r2SCAN with HSE06 band edges predicts that interstitial Ru in cubic ordered Mg0.125Zn0.875Se [No. 216] (alloy with an ordered atomic arrangement) (remark: a lower state may be missing) has a max. stable charge state q of 2 e and a minimum stable charge q_min of 0.00 e. r2SCAN+rVV10 predicts that the reaction HF(g) → F(surface) + 1/2 H2(g) on initially unpassivated ZrN(100) with fluorine adsorbed to an areal density of 2.4 atoms/nm² (cell area 0.84 nm²) (remark: not checked against measurements) has a mean ΔE_rxn from zero up to this coverage of -2.43 eV. r2SCAN ΔSCF on r2SCAN+rVV10 geometries gives a surface O atom (bonded to H and Ta, and to Zr of the adsorbate; donating an H bond to O; 1.1 Å below the adsorbate-free surface's top heavy atom) beside the adsorbed product of the step O-Zr(NMe2)3* + H2O → O-Zr(NMe2)2(OH)* + HNMe2 (earlier: Zr(NMe2)4 binds at O-H and loses NMe2 as HNMe2) on amorphous Ta2O5 surface at a coverage of 4.7 OH per nm² (θ = 0.79 nm⁻²) (remark: its lab check passed, but had no case like this; one small patch, and a learned potential made the glass; the surface is metastable, as it has a lower form; one NMe2 had taken a further hydrogen beforehand, which the equation doesn't show; the product may have lower forms) an O 1s core-level binding energy (CLBE, from the surface's pre-adsorption vacuum level, aligned to one measured peak) of 536.34 eV, an O 1s core-level shift with respect to the substrate line of 1.11 eV, an O 1s initial-state shift vs. the substrate line of 0.24 eV and a final-state (screening) contribution to the O 1s binding energy shift from the substrate line of 0.87 eV. DD-RSH-CAM predicts that Rh on Zr's site in ZrSiO4 [I41/amd] has an E_ZPL (electron capture, initial charge 0) of 5.72 eV, a reorganization energy for electron capture by the q = 0 defect of 0.87 eV, an average phonon energy ⟨ħω⟩ for electron trapping at a defect of charge 0 of 97 meV, a HR factor S, lower limit (e⁻ capture, charge state 0) of 9.0, a classical NMP barrier (e⁻ capture, initial charge state 0) of 6.77 eV and a free-to-bound emission peak (radiative electron capture, initial q = 0) of 4.85 eV. r²SCAN predicts that V_O with added S near the a-HfO2/a-In2O3 interface (0.0 Å from interface 1 on the amorphous HfO2 side) (remark: one site in one model; one charge is only metastable; the defect moves or rebonds away from this site; includes a wider rearrangement of the stack; an unsure charge correction; its depth differs with its charge; the same calculation in HSE06 missed its lab check) has a thermodynamic charge-state transition energy (+4/+3) measured from the valence band top of amorphous In2O3 of 2.19 eV. r²SCAN gives a vacancy–N defect pair (V_La–N_O) in hexagonal La2O3 (charge +4, at a 4-fold site of O, C1 symmetry, local vibrational mode: the 6th highest of 6, mostly of atoms other than the defect's N) (remark: its lab check passed, but had no case like this) a harmonic vibrational wavenumber of 712 cm-1 and a harmonic wavenumber after ¹⁴N → ¹⁵N isotopic substitution at the defect N atom of 710 cm-1. r2SCAN on HSE06 geometries gives a vacancy–S defect pair (V_O–S_O) in low quartz (SiO2) (charge +1, spin 1/2, about C1 symmetry, nucleus: O with 2 Si at 1.61 Å, 4.64 Å from the atom with the most spin) (remark: this charge is never the stable one) a nuclear quadrupole coupling constant of ¹⁷O of -5.15 MHz and an integrated spin magnetization in the atom's Voronoi volume of 0.011 electrons. ωB97M-V//ωB97X-D3(BJ) gives the gas-phase dissociation YCl3(NMe3)⁻ → YCl2(NMe3)⁻ + Cl (remark: not checked against measurements) a ΔE_diss(0 K) of 5.45 eV. LAK on r2SCAN geometries gives a Zn atom (bonded to 4 O; 3.60 Å from the defect) at an O vacancy holding one H (charge +1; as H on metal; the missing O was bonded to 1 In and 3 Zn; nearest metals Zn at 2.0 Å, Zn at 2.2 Å, In at 2.6 Å, Zn at 2.7 Å and Zn at 3.2 Å) in indium zinc oxide (amorphous, 1 In per 5 Zn) (remark: such values missed their lab check; a learned potential made the glass) a nuclear quadrupole coupling constant C_Q of ⁶⁷Zn of 18.0 MHz. RPBE//rev-vdW-DF2 gives Si2Cl6 on Si-terminated tetragonal MoSi2(112) with 4.8 preadsorbed I atoms per nm² (A = 1.24 nm²) (remark: the same calculation in rev-vdW-DF2 missed its lab check on clean surfaces) an adsorption energy, with more negative values meaning stronger binding of 0.22 eV and a change in adsorbate binding energy from the clean surface (positive = weakened, negative = strengthened) of -0.16 eV. RPBE//rev-vdW-DF2 gives SiHCl2 on Si-terminated tetragonal WSi2(112) with 4.8 CH3 nm⁻² preadsorbed (A = 1.24 nm²) (remark: the same calculation in rev-vdW-DF2 missed its lab check on clean surfaces; the surface itself rearranges; the layer rearranges into a higher form than its reference, and a lower one may exist) a formation energy relative to HCl(g), SiH4(g) and H2(g) of -0.20 eV. HSE06 on r2SCAN geometries gives a Zn atom (bonded to 4 O; 3.25 Å from the defect) at an O vacancy (charge +2; the missing O was bonded to 1 In and 2 Ga; nearest metals Ga at 2.0 Å, In at 2.4 Å, Ga at 3.0 Å, Ga at 3.1 Å and Ga at 3.2 Å) in a-InGaZnO (In:Ga:Zn = 1:2:1) (remark: such values missed their lab check; a learned potential made the glass) a nuclear quadrupole coupling constant C_Q of ⁶⁷Zn of -36.5 MHz.